DFT results

At the r²SCAN level, ordered Sn0.25Si0.375Ge0.375 (No. 8) shows a highest Γ-point phonon frequency of the simulation cell of 380.8 1/cm and an excess enthalpy over a mechanical mixture of Imm2 SnSi3 and Imm2 SnGe3 of 10.05 meV per atom.
At the PET-OMat-S (machine-learned potential) level, CoMn (No. 51) ((001) plane strained biaxially by +1%, remaining dimensions unchanged) shows a softest optical mode frequency at q = 0 (negative if unstable) of 154.2 1/cm.
At the r²SCAN level, NiB4 (R-3m) (+2% biaxial strain in the (0001) plane, other dimensions held) (remark: without LO-TO splitting) shows a maximum zone-center phonon frequency (no LO-TO splitting) of 935 1/cm.
According to r²SCAN, MgHg3SeTe2S (Pm) (on the lattice of MgCd3SeTe2S) has a ⟨d_NN⟩ of 2.628 angstrom and an average distance from the Hg site to its 4 nearest neighbors of 2.722 angstrom.